Computed values

r2SCAN meta-GGA predicts that a film, in (001) orientation, of Ni1 Pd2 (~12 Å thick ({110} of the parent cubic lattice), outermost Pd replaced by Rh) has an electronic DOS in a window of about ±0.2 eV centered on the Fermi energy of 0.919 states/eV per atom, a DOS spin polarization near E<sub>F</sub> of -67.16 % and a maximum local spin moment of 1.301 Bohr magnetons. r2SCAN+D3(BJ)-ATM+SOC predicts that the tetragonal Al4 Au1 Pd1(101) surface (#123) (t<sub>film</sub> = 3.4 Å) (remark: doubtful) has an electronic DOS in a window of about ±0.2 eV centered on the Fermi energy of 0.383 states/eV per atom. r2SCAN meta-GGA gives the orthorhombic Ge2 Y1 Zn2(001) surface (#63) (t<sub>film</sub> = 7.9 Å) an electronic DOS in a window of about ±0.2 eV centered on the Fermi energy of 0.379 states/eV per atom. r2SCAN meta-GGA predicts that the (001) surface of Rh5NiIn6 (P2/m) (6.8 Å film) has an electronic DOS in a window of about ±0.2 eV centered on the Fermi energy of 0.422 states/eV per atom. r2SCAN meta-GGA gives the tetragonal Co4 Ir3(001) surface (#139) (t<sub>film</sub> = 12.2 Å) an electronic DOS in a window of about ±0.2 eV centered on the Fermi energy of 1.063 states/eV per atom, a DOS spin polarization near E<sub>F</sub> of -60.81 % and a maximum local spin moment of 2.134 Bohr magnetons. DFT-LDA gives the (001) surface of ReAl12 (Im-3) (11.2 Å film) an electronic DOS in a window of about ±0.2 eV centered on the Fermi energy of 0.394 states/eV per atom. r2SCAN meta-GGA gives the tetragonal Ge1 Mo4 Si2 V1(101) surface (#140) (t<sub>film</sub> = 6.5 Å) an electronic DOS in a window of about ±0.2 eV centered on the Fermi energy of 0.704 states/eV per atom. BLYP predicts that the orthorhombic Ag1 Cu1 La2(100) surface (#31) (t<sub>film</sub> = 4.7 Å) has an electronic DOS in a window of about ±0.2 eV centered on the Fermi energy of 1.275 states/eV per atom. HSE06 hybrid DFT predicts that the tetragonal Rh1 Sr1 Zn1(100) surface (#129) (t<sub>film</sub> = 6.7 Å) has an electronic DOS in a window of about ±0.2 eV centered on the Fermi energy of 0.280 states/eV per atom. GGA-PBEsol gives the (001) surface of Mg5Rh4Ga2 (P-1) (7.5 Å film) an electronic DOS in a window of about ±0.2 eV centered on the Fermi energy of 0.455 states/eV per atom. HSE06 hybrid DFT gives the (100) surface of Pd4AuSn (C2/m) (12.5 Å film) an electronic DOS in a window of about ±0.2 eV centered on the Fermi energy of 0.296 states/eV per atom. vdW-DF2 gives the hexagonal Nb1 Ni1 P2(11-20) surface (#194) (t<sub>film</sub> = 8.4 Å) an electronic DOS in a window of about ±0.2 eV centered on the Fermi energy of 0.456 states/eV per atom. GGA-PBEsol predicts that the tetragonal Pt2 Rh1 Zn1(100) surface (#139) (t<sub>film</sub> = 7.7 Å) has an electronic DOS in a window of about ±0.2 eV centered on the Fermi energy of 1.017 states/eV per atom and a maximum local spin moment of 0.000 Bohr magnetons. r2SCAN meta-GGA gives a film, in (001) orientation, of Ta1 V5 W6 (~13 Å thick ({110} of the parent cubic lattice), outermost V replaced by Hf) an electronic DOS in a window of about ±0.2 eV centered on the Fermi energy of 0.809 states/eV per atom. GGA-PBEsol predicts that tetragonal Cu2 Mo1 Ti5 (#139) has an electronic DOS in a window of about ±0.2 eV centered on the Fermi energy of 1.306 states/eV per atom, a G<sub>H</sub> of 39.42 GPa, a Young's modulus (Voigt–Reuss–Hill average) of 108.3 GPa, an elastic stiffness constant C<sub>11</sub> of 214.8 GPa, an elastic stiffness constant C<sub>12</sub> of 101.5 GPa and an elastic stiffness constant C<sub>13</sub> of 121.0 GPa. r2SCAN+SOC gives the monoclinic Ba1 Cu4 P2(110) surface (#12) (t<sub>film</sub> = 11.4 Å) an electronic DOS in a window of about ±0.2 eV centered on the Fermi energy of 0.317 states/eV per atom. GGA-PBEsol predicts that the rhombohedral Al2 Cu1 Ni2(11-20) surface (#160) (t<sub>film</sub> = 9.3 Å) has an electronic DOS in a window of about ±0.2 eV centered on the Fermi energy of 0.596 states/eV per atom. HLE17 predicts that the hexagonal Al3 Ga2 Mg3 Pd1(10-10) surface (#189) (t<sub>film</sub> = 5.9 Å) has an electronic DOS in a window of about ±0.2 eV centered on the Fermi energy of 0.443 states/eV per atom. HSE06 hybrid DFT gives the tetragonal Hf5 Ni1 Ru4(110) surface (#123) (t<sub>film</sub> = 4.5 Å) (remark: doubtful) an electronic DOS in a window of about ±0.2 eV centered on the Fermi energy of 0.480 states/eV per atom. HISS gives the (100) surface of BaMgGa3 (I-4m2) (6.8 Å film) an electronic DOS in a window of about ±0.2 eV centered on the Fermi energy of 0.596 states/eV per atom. HISS gives the tetragonal Ni3 Ti5(110) surface (#123) (t<sub>film</sub> = 6.3 Å) an electronic DOS in a window of about ±0.2 eV centered on the Fermi energy of 0.621 states/eV per atom. HSE06 hybrid DFT predicts that the tetragonal Nb5 W4(100) surface (#139) (t<sub>film</sub> = 9.7 Å) (remark: doubtful) has an electronic DOS in a window of about ±0.2 eV centered on the Fermi energy of 0.691 states/eV per atom. r2SCAN meta-GGA gives the orthorhombic Mg1 Sc1 Zn3(001) surface (#63) (t<sub>film</sub> = 6.5 Å) (remark: doubtful) an electronic DOS in a window of about ±0.2 eV centered on the Fermi energy of 0.689 states/eV per atom. GGA-PBEsol predicts that the orthorhombic Ge4 La2 Pd1 Rh1(110) surface (#38) (t<sub>film</sub> = 6.2 Å) has an electronic DOS in a window of about ±0.2 eV centered on the Fermi energy of 0.537 states/eV per atom. r2SCAN+SOC predicts that tetragonal As2 Cu1 Pt1 Sr1 (#129) has an electronic DOS in a window of about ±0.2 eV centered on the Fermi energy of 0.245 states/eV per atom. GGA-PBEsol predicts that the rhombohedral Mg1 Rh4 Zr3(11-20) surface (#166) (t<sub>film</sub> = 9.1 Å) has an electronic DOS in a window of about ±0.2 eV centered on the Fermi energy of 0.604 states/eV per atom. vdW-DF3-opt1 predicts that tetragonal Al1 Ca1 Ir2 Zr1 (#119) has an electronic DOS in a window of about ±0.2 eV centered on the Fermi energy of 0.510 states/eV per atom. r2SCAN+SOC predicts that the (110) surface of MgScRhPt (F-43m) (4.5 Å film) has an electronic DOS in a window of about ±0.2 eV centered on the Fermi energy of 0.334 states/eV per atom. r2SCAN meta-GGA gives the hexagonal C1 Nb2 Ti1(10-10) surface (#194) (t<sub>film</sub> = 13.3 Å) an electronic DOS in a window of about ±0.2 eV centered on the Fermi energy of 1.043 states/eV per atom. DFT-LDA gives tetragonal Ag1 Ti2 (#139) an electronic DOS in a window of about ±0.2 eV centered on the Fermi energy of 0.760 states/eV per atom and a mean magnitude of the group velocity on the Fermi surface of 3.187 10⁵ m/s. GGA-PBEsol gives the (001) surface of HfTi2Sb (Cmcm) (3.9 Å film) an electronic DOS in a window of about ±0.2 eV centered on the Fermi energy of 1.786 states/eV per atom. mBEEF gives the tetragonal Al4 Co5 Ta1(101) surface (#123) (t<sub>film</sub> = 8.2 Å) an electronic DOS in a window of about ±0.2 eV centered on the Fermi energy of 0.443 states/eV per atom, a DOS spin polarization near E<sub>F</sub> of 22.15 % and a maximum local spin moment of 1.731 Bohr magnetons.